Simulation summary

With DFT-HSE06, we obtain for monoclinic IrNa$_{2}$O$_{4}$ in No. 12 a magnetic moment of 0.14 μB per atom.
With DFT-HSE06, we obtain for a thin (010)-oriented layer of NiSrF$_{4}$ (about 7 Å thick (on the ordered crystal's own axes), with Br for the outermost F) a magnetic moment of 0.33 μB per atom.
Calculations on the tetragonal IrFeYSi$_{2}$(100) surface in No. 119 (4.0 Å film) with DFT-HSE06 yield a magnetic moment of 0.57 μB per atom.
With r²SCAN+rVV10, we obtain for the rhombohedral VBaF$_{6}$(11$\bar{2}$0) surface in No. 166 (7.4 Å film) a magnetic moment of 0.12 μB per atom.
With DFT-r2SCAN, we obtain for the (11-20) surface of BaMoF6 in R-3m (3.7 Å film) a magnetic moment of 0.25 μB per atom.
With DFT-r2SCAN, we obtain for the trigonal UCs$_{2}$I$_{6}$(10$\bar{1}$0) surface in No. 164 (14.3 Å film) a magnetic moment of 0.22 μB per atom.
With MS1, we obtain for the rhombohedral CrAgTe$_{2}$(10$\bar{1}$0) surface in No. 166 (4.5 Å film) a magnetic moment of 0.80 μB per atom.
Calculations on the rhombohedral Cu$_{3}$NiCo(11$\bar{2}$0) surface in No. 160 (3.7 Å film) with DFT-HSE06 yield a magnetic moment of 0.58 μB per atom.
Calculations on cubic GaEr$_{3}$O in No. 221 with DFT-PBEsol yield a magnetic moment of 1.44 μB per atom.
With DFT-r2SCAN, we obtain for the tetragonal Zr$_{2}$Mn$_{2}$CGe$_{2}$(100) surface in No. 139 (5.7 Å film) a magnetic moment of 0.98 μB per atom.
With r²SCAN+rVV10, we obtain for the rhombohedral CuAgCo$_{2}$(11$\bar{2}$0) surface in No. 160 (3.9 Å film) a magnetic moment of 0.96 μB per atom.
Calculations on the tetragonal Pd$_{3}$CoFe$_{2}$(101) surface in No. 123 (10.3 Å film) with DFT-PBEsol yield a magnetic moment of 1.51 μB per atom.